Computed values

When Fe5 Ge1 (space group No. 164) is calculated with HSE, the computed band gap is 0.00 eV.
When Br2 H1 Y1 (space group No. 194) (-1.2% biaxial strain in the (0001) plane) is calculated with B3PW91, the computed band gap is 4.96 eV.
When C1 Ga1 Zr3 (space group No. 221) is calculated with HSE03, the computed band gap is 0.00 eV.
We ran GGA-PBEsol on C1 S1 Sc1 Y1 (space group No. 187) and found that its computed band gap is 0.00 eV.
When C1 Mg1 Y3 (space group No. 221) (+1% uniaxial strain along [110]) is calculated with r²SCAN, the computed band gap is 0.00 eV.
We ran r²SCAN-L on In1 Pd3 (space group No. 71) and found that its computed band gap is 0.00 eV.
We ran LDA on H1 La1 O1 (space group No. 166) and found that its computed band gap is 2.76 eV.
We ran HISS on Pb4 S4 Se1 Sn1 (space group No. 166) (-1% biaxial strain in the (0001) plane) and found that its computed band gap is 0.51 eV.
When chalcopyrite CuAlTe₂ (+1.5% biaxial strain in the (100) plane) is calculated with r²SCAN0, the computed band gap is 3.13 eV. As measured, unstrained CuAlTe2 (I-42d) has a band gap of 2.06 eV.
When K2 S1 (space group No. 136) is calculated with HSE, the computed band gap is 2.40 eV.
When H2 K1 N1 (space group No. 11) is calculated with HSEsol, the computed band gap is 3.47 eV.
When ordered Sc₀.₄In₀.₄Al₀.₂N (space group No. 160) is calculated with mBJ, the computed band gap is 2.70 eV.